DFT results

According to DFT-HSE06, potassium metaniobate (KNbO3) (space group Pm-3m) has a computed smallest direct gap of 3.54 eV.

According to DFT-HSE06, cadmium telluromolybdate (CdMoTeO6) (space group P-421m) has a computed smallest direct gap of 4.40 eV. In the lab, it shows a band gap of 3.59 eV (tetragonal).